DFT results

When monoclinic HfZr₂MoC₂N₂ (Pm) (2/2 SL) is calculated with r²SCAN, the density of states within about 0.4 eV of the Fermi level is 0.330 states/eV per atom. We ran vdW-DF2 on orthorhombic CoPtPdNi (Pmmm) and found that its magnetic moment is 0.83 μB per atom. We ran GGA-PBEsol on face-centered cubic Sn (remark: doubtful) and found that its density of states within about 0.4 eV of the Fermi level is 0.527 states/eV per atom. When tetragonal SrCoO₂ (P4/mmm) is calculated with GGA-PBE, the density is 5.564 g/cm³, the mean distance to the nearest neighbour is 2.104 Å, the lattice constant a is 3.856 Å, the lattice constant c is 3.585 Å and the mean distance from Sr to its 8 nearest neighbours is 2.632 Å. When epsilon-Ti₂N is calculated with GGA-PBE, the density of states within about 0.4 eV of the Fermi level is 0.522 states/eV per atom. We ran WC on monoclinic CdMg₃S₄ (Cm) and found that its volume is 23.6 Å³ per atom. We ran PBE+D2 on CoAg (P-6m2) and found that its formation energy is 0.49 eV per atom. We ran r²SCAN on a sheet of InGaSSe (2L, θ = 0°, Se-over-hollow registry) and found that its calculated smallest direct gap is 1.696 eV. When rhombohedral SnGeTe₂ (R3m) (1/1 SL) is calculated with GGA-PBEsol, the volume is 28.5 Å³ per atom. We ran PBE+D3(BJ) on a sheet of Sb₂SSeTe (parallel-stacked bilayer, Te on top of Se) (remark: doubtful) and found that its electron affinity is 5.51 eV. We ran GGA-PBE on monoclinic SnPbSTe (Pm) (2/2 SL) and found that its mean distance from Pb to its nearest neighbour is 2.822 Å and its mean distance from Sn to its nearest neighbour is 2.717 Å. We ran Stillinger-Weber (force field) on trigonal Zn₄TeSSe₂ (P3m1) (1/1 SL) and found that its volume is 23.7 Å³ per atom. When a sheet of MoS2 is calculated with PBE+D3(BJ), the electron affinity is 4.16 eV. We ran DFT-LDA on a sheet of YInCl2 and found that its formation energy is -1.28 eV per atom. We ran r²SCAN on hexagonal HfTaN₂ (P6̄m2) and found that its density of states within about 0.4 eV of the Fermi level is 0.346 states/eV per atom. We ran DFT-LDA on a sheet of MoTe₂ (bilayer, 180° twist, Te above a hollow site) and found that its electron affinity is 4.04 eV. When rhombohedral K₂ClBr (R3̄m) is calculated with PBEsol+D3(BJ), the formation energy is -2.07 eV per atom. When monoclinic RbAgY₂F₈ (P2₁/m) (2/2 SL) is calculated with GGA-PBEsol, the density is 4.671 g/cm³, the mean distance to the nearest neighbour is 2.272 Å, the lattice constant a is 8.218 Å, the lattice constant b is 3.951 Å, the lattice constant c is 11.48 Å and the β of the conventional cell is 93.98 °. When hexagonal Ti₃Al (P6₃/mmc) is calculated with GGA-PBEsol, the density of states within about 0.4 eV of the Fermi level is 0.991 states/eV per atom. When rhombohedral CdZnSeTe (R3m) is calculated with GGA-PBEsol (remark: doubtful: it includes the strain energy of another functional's geometry), the formation energy is -0.48 eV per atom. When Ba6PNBi2 (P-3m1) (1 + 1 superlattice) is calculated with PET-OMat-S+D3(BJ) (machine-learned potential), the volume is 37.6 Å³ per atom. We ran PBE+D3(BJ) on a sheet of InBiPBr (bilayer, 180° twist, Bi on top of P) and found that its calculated band gap is 0.00 eV. When trigonal LaBiTe₂F₂ (P3m1) (2/2 SL) is calculated with r²SCAN, the volume is 27.6 Å³ per atom. We ran GGA-PBE on SnSi3 (Pmn21) and found that its density is 3.537 g/cm³, its mean distance to the nearest neighbour is 2.418 Å, its lattice constant a is 4.039 Å, its lattice constant b is 6.711 Å, its lattice constant c is 7.030 Å and its mean distance from Si to its 4 nearest neighbours is 2.459 Å. When orthorhombic PdNiGeSi (Pmm2) is calculated with rSCAN, the density of states within about 0.4 eV of the Fermi level is 0.295 states/eV per atom. We ran GGA-PBE on tetragonal Sc₂AlGaN₄ (P4/mmm) (1/1 SL) and found that its density is 4.790 g/cm³, its mean distance to the nearest neighbour is 2.151 Å, its lattice constant a is 3.091 Å, its lattice constant c is 8.804 Å, its mean distance from Ga to its 6 nearest neighbours is 2.220 Å and its mean distance from Al to its 6 nearest neighbours is 2.162 Å. When Zr2CoP (P21/m) is calculated with MACE-MPA-0 (machine-learned potential), the volume is 16.6 Å³ per atom. When monoclinic HfZrS₂TeSe (Pm) (1/1 SL) is calculated with DFT-LDA (remark: doubtful: it includes the strain energy of another functional's geometry), the formation energy is -1.38 eV per atom. We ran PBE+D3(BJ) on a sheet of Ga₂SeS (bilayer, 180° twist, S above a hollow site) (remark: doubtful) and found that its electron affinity is 3.75 eV. We ran HSE on trigonal Al₂AsP (P3m1) (1/1 SL) and found that its calculated band gap is 2.45 eV. When monoclinic In₆P₅As (Cm) is calculated with GGA-PBEsol, the lattice constant a is 7.235 Å, the lattice constant b is 12.53 Å, the lattice constant c is 7.235 Å, the density is 4.932 g/cm³, the mean distance to the nearest neighbour is 2.549 Å and the β of the conventional cell is 109.5 °. We ran rSCAN on LaCeCl6 (P-6) and found that its magnetic moment is 0.12 μB per atom.